Simulation summary

Compound & System & Functional & Remark & Result \\
\hline
Si on Ga's site with added H near the interface of Si3N4 on the polar faces of Al0.25Ga0.75N & 3.2 Å into Al0.25Ga0.75N from its metal-face (0001) plane, which forms interface 1 with Si3N4 & TASK & one site in one model; the passivant doesn't stay bonded at the defect; its depth differs with its charge; the same calculation in HSE06 missed its lab check & +2/+1 trap level above the Al0.25Ga0.75N valence band edge 2.33 eV; +1/0 trap level above the Al0.25Ga0.75N valence band edge 2.25 eV \\
Ga vacancy near the interface of SiO2 on polar Al0.25Ga0.75N & 3.9 Å into the Al0.25Ga0.75N from interface 2 (N-face (000-1) Al0.25Ga0.75N against SiO2), site bonded to 4 N & r2SCAN & one site in one model; not converged with the cell's size; an unsure charge correction; the same calculation in HSE06 missed its lab check & -1/-2 trap level above the Al0.25Ga0.75N valence band edge 1.30 eV; -2/-3 trap level above the Al0.25Ga0.75N valence band edge 1.68 eV \\